First-principles data

According to LDA, CdCN$_{2}$ (I$\bar{4}$m2, #119) has a low-frequency dielectric constant of 7.0.
At the LDA level, MnCrAlB$_{2}$ (C2/m, #12) (remark: doubtful: it includes the strain energy of another functional's geometry) shows a mixing enthalpy with respect to Cmmm Mn$_{2}$AlB$_{2}$ and Cmmm Cr$_{2}$AlB$_{2}$ of -10.89 meV/atom.
According to PBEsol, Y$_{2}$ZnTiO$_{6}$ (R$\bar{3}$, #148) has a wavenumber of the lowest-lying optical phonon at the Brillouin zone centre (negative if imaginary) of 20.58 cm⁻¹, a ⟨ε$_{∞}$⟩ of 5.322, a n$_{∞}$ (orientational average) of 2.307 and a double refraction (n$_{e}$ − n$_{o}$) of -0.023.
According to HSE06, CuSn$_{2}$Sb (R3m, #160) (same cell size and shape as AuSn$_{2}$Sb) has a calculated band gap of 0.00 eV.